Computed values

Compound, Symmetry, Case, Theory, Result
La2Ni3ZnSi4, P-4m2, "neutral Si interstitial, 30-atom cell", BEEF-vdW, D(E) averaged from about 0.4 eV below to about 0.4 eV above EF 0.367 states/eV per atom
YAuO, P4/nmm, "La substituting for Y, 1 in 8", r2SCAN, substitutional energy 0.27 eV